{"formula": "TaN", "sg": "Fm-3m", "case": "free-standing 2.2 nm thick (100) film, 10 atomic layers, 300 K, current along [011]", "xc": "RPBE on rescaled r2SCAN geometries", "remark": "not checked against measurements", "ballistic conductance per width [G₀/nm]": 32.0, "ballistic conductance per cross-sectional area [×10¹⁵ S/m²]": 1.12, "ratio to the bulk's ballistic conductance per area": 0.692, "ratio to the bulk's conductivity (at the same constant relaxation time)": 0.524}
{"formula": "the reaction HCHO* → CH2* + O* on Rh(111) precovered with 1.9 (Cp) per nm²", "case": "1.57 nm² cell", "xc": "harmonic transition-state theory on optB88-vdW//rev-vdW-DF2", "remark": "the same calculation in rev-vdW-DF2 missed its lab check on clean surfaces' barriers", "log10 of the forward rate constant in s⁻¹ (200 °C)": 2.3, "log10 of the forward rate constant in s⁻¹ (300 °C)": 4.2, "log10 of the forward rate constant in s⁻¹ (400 °C)": 5.6, "log10 of the backward rate constant in s⁻¹ (300 °C, per site at unit coverages)": 1.8}
{"formula": "amorphous In-Ga-Zn oxide (In:Ga:Zn = 3:2:1)", "case": "O atom (bonded to 1 In and 2 Ga; 2.97 Å from the defect) at interstitial H (charge -1; as a hydroxyl; nearest metals Ga at 2.5 Å, In at 2.7 Å, In at 2.9 Å, In at 2.9 Å and In at 3.0 Å)", "xc": "LAK on r2SCAN geometries", "remark": "such values missed their lab check; a learned potential made the glass; it may ionize in a larger cell; metals trap two of the electrons, and in HSE06 such forms are almost never as stable as charge +1; includes a lasting rearrangement of the glass", "quadrupole coupling C_Q of ¹⁷O [MHz]": 3.87}
{"formula": "MgO", "sg": "Fm-3m", "case": "Na on Mg's site next to Na on Mg's site, charge 0, spin 1, about D2h symmetry, nucleus: Mg with 6 O at 2.03 to 2.12 Å, 2.05 Å from the atom with the most spin, mean of 4 alike", "xc": "DD-PBE0 on HSE06 geometries", "remark": "HSE06, which gave the structure, may spread the hole too far; the isotropic part lacks core polarization", "isotropic ²⁵Mg hyperfine coupling a [MHz]": 2.70, "axial ²⁵Mg hyperfine coupling b (A∥ = a + 2b) [MHz]": -0.30}
{"formula": "monoclinic hafnium(IV) oxide", "case": "nearest-neighbor Y_{Hf}–Nb_{Hf} pair, most stable configuration of each charge state", "xc": "DD-r2SCAN", "remark": "not checked against measurements", "transition level above valence band (+1/0) [eV]": 0.77, "pressure coefficient of the transition level's height above the valence band (+1/0) [meV/GPa]": 2, "pressure coefficient of the transition level's depth below the conduction band (+1/0) [meV/GPa]": 6}
{"formula": "O adsorbed on clean Au(111), coverage 4.6 nm⁻²", "case": "removal of one surface atom as AuO(g), cell area 0.87 nm²", "xc": "rev-vdW-DF2//r2SCAN+rVV10", "remark": "not checked against measurements; a rebuilt layer, which a real surface needn't reach; an upper bound", "removal energy (at the easiest site found, with any ligands taken from the surface) [eV]": 3.80}
{"formula": "AlI3* + NiCl2* → AlClI3* + NiCl* on Ni2Al3(10-11) (Al termination)", "xc": "rev-vdW-DF2", "remark": "further bonds break past the saddle", "Ni-Cl distance in the transition state (breaking bond) [Å]": 3.24, "Al-Cl distance in the transition state (forming bond) [Å]": 2.21, "magnitude of the transition state's imaginary frequency (rigid slab) [cm-1]": 40, "net Bader charge on the adsorbate in the transition state [e]": -3.85, "zero-point correction to the forward barrier [eV]": -0.01}
{"formula": "4H-SiC (P63mc) with S on 6.25% of the C sites (3.0×10²¹ cm⁻³)", "case": "periodic array of neutral dopants, site beside 4 Si (hexagonal), at the undoped r2SCAN lattice, site symmetry 3m, no spin-orbit coupling", "xc": "HSE06 on r2SCAN geometries", "remark": "not checked against measurements", "computed band gap of the undoped host [eV]": 3.137}
{"formula": "Mo2C (molybdenum hemicarbide)", "sg": "Pbcn, #60", "case": "Ag_{i} defect", "xc": "r2SCAN meta-GGA", "Bader charge of Ag [e]": -0.33, "magnetic moment of Ag [μB]": 0, "relaxation volume [Å³]": 18.8, "shortest Ag-C distance [Å]": 2.37, "shortest Ag-Mo distance [Å]": 2.45}
{"formula": "H2O adsorbed on Ir(211) precovered with 14.6 F per nm²", "case": "1.09 nm² cell", "xc": "rev-vdW-DF2", "remark": "the layer has a lower arrangement that the search missed", "net Bader charge on the adsorbate [e]": 0.25, "work function change on adsorption [eV]": 0.13, "highest harmonic wavenumber of the adsorbate [cm-1]": 3219}
{"formula": "zinc-blende cadmium(II) telluride", "sg": "F-43m, #216", "case": "As_{Te} defect", "xc": "DD-RSH-CAM", "remark": "a lower state may be missing; a further charge may be stable; this method missed its lab check", "lowest stable charge [e]": -1}
{"formula": "amorphous SiO2 with surface densities of 2.1 OSi(CH3)3 and 2.1 OH per nm²", "case": "O atom (in O3; bonded to O, and to Si of the surface) of reacted O3 (turned into CH3O3 (with CH3 from the slab, on Si)), coverage = 0.69/nm2", "xc": "r2SCAN+rVV10", "remark": "one small patch, and a learned potential made the glass; the surface is metastable, as it has a lower form; other products may be lower", "bond length O-O [Å]": 1.47, "bond length O-Si (to the surface) [Å]": 1.68, "height above the adsorbate-free surface's top heavy atom [Å]": -0.5}